PET-MAD-S 1.6 (machine-learned potential) gives ZrSi5N8 (space group I-4) a c11 of 264.3 GPa, a c12 of 299.2 GPa, a c13 of 189.8 GPa, a c33 of 273.0 GPa and a c44 of 127.3 GPa. PBEsol gives Ni2MnFe (space group F-43m) (remark: not the ground state) a magnetic moment per atom of 1.71 Bohr magnetons per atom. SCAN gives ordered Ga0.5Al0.5N (space group P4/mmm) (+0.8% biaxial strain in the (001) plane) a strain energy per atom of 1.542 meV atom⁻¹ and a direction-averaged in-plane stress σ_ip (positive for tension) of 3.714 GPa. PW91 predicts that Cd2RbCsF6 (space group Fm-3m) has a V/N of 18.5 Å³/atom. SCAN gives TiWO4 (space group Cmmm) (at 8 GPa) a DOS within ~0.2 eV of E_F of 0.540 states/eV per atom. PBEsol gives Sn6In3PdAu2 (space group Cm) a V/N of 24.9 Å³/atom. PBEsol gives Hf2SnBaO6 (space group Amm2) (remark: doubtful) an electron band mass of 1.16 mₑ. r2SCAN+rVV10 predicts that VWS3Te (space group P3m1) (on the lattice of WMoS3Te) has a DOS within ~0.2 eV of E_F of 0.265 states/eV per atom, a spin polarization P close to the Fermi level of -61.49 % and a largest single-site spin moment (m_max) of 0.952 μ_B. rSCAN gives LaPt5 (space group P6/mmm) (+1.6% uniaxial strain along [1-100]) (remark: doubtful) a DOS within ~0.2 eV of E_F of 0.704 states/eV per atom. PET-OMAD-S (machine-learned potential) predicts that PdPt3GeSi3 (space group Pm) (-1.5% biaxial strain in the (010) plane) has a V/N of 15.0 Å³/atom. PET-OMat-S (machine-learned potential) predicts that Mg4GeBr4 (space group P-43m) has a V/N of 30.4 Å³/atom. r²SCAN predicts that MoHfN2 (space group P-3m1) has a unit cell dimension a of 2.959 Å, a cell length c of 5.752 Å, a ρ of 11.52 g/cm^3 and a mean nearest-neighbour (NN) spacing of 2.229 Å. HSE06 predicts that VTiPb2S6 (space group Pmm2) (+1.6% biaxial strain in the (001) plane, other dimensions held) has a largest single-site spin moment (m_max) of 0.999 μ_B. PBE predicts that Y2Cr5Mn (space group R3m) has a magnetic moment per atom of 0.00 Bohr magnetons per atom. PBEsol gives TaCr3CN3 (space group P3m1) (-1.6% uniaxial strain along [0001]) a unit cell dimension a of 2.773 Å, a cell length c of 10.39 Å, a ρ of 9.384 g/cm^3, a mean nearest-neighbour (NN) spacing of 2.033 Å, a shortest N nearest-neighbour distance of 2.011 Å and a maximum first-shell bond length around nitrogen of 2.175 Å. PET-OMAD-S (machine-learned potential) gives corundum-type In2O3 (space group R-3c) (+2% biaxial strain in the (0001) plane) a strain energy per atom of 8.944 meV atom⁻¹ and a direction-averaged in-plane stress σ_ip (positive for tension) of 5.630 GPa. PBE predicts that ordered Ge0.4Si0.6 (space group Cm) (at 1 GPa) has a hole eff. mass (directional harmonic avg.) of 0.161 mₑ. r2SCAN+rVV10 predicts that Sn2ZrSr3O9 (space group Cmmm) (remark: doubtful) has a hole eff. mass (directional harmonic avg.) of 1.156 mₑ. r²SCAN gives SnPb3 (space group C2/m) a DOS at E_F of 0.491 states/eV per atom. r2SCANh gives BaSrRb2Br6 (space group P21/c) a calculated E_gap of 5.67 eV. PBEsol predicts that Ni3PdPt2Fe2 (space group Pmm2) (-1.5% uniaxial strain along [001]) has a DOS within ~0.2 eV of E_F of 0.873 states/eV per atom, a spin polarization P close to the Fermi level of -56.33 %, a largest single-site spin moment (m_max) of 3.045 μ_B, a strain energy per atom of 1.702 meV atom⁻¹ and a uniaxial stress σ (positive in tension) of -2.690 GPa. r²SCAN gives TaLaO4 (space group P2/c) (-0.5% uniaxial strain along [001]) a wavenumber of the lowest-lying optical phonon at the Brillouin zone centre (negative if imaginary) of 101.7 cm⁻¹. When TiO2 (P42/mnm) is measured, the band gap is 3.1 eV (rutile). PBE predicts that rutile (TiO2) has a calculated E_gap of 1.79 eV. MACE-MPA-0 (machine-learned potential) gives SnCdO2 (space group Pm) (remark: doubtful: it includes the strain energy of another functional's geometry) a ΔH_f of -1.22 eV/atom.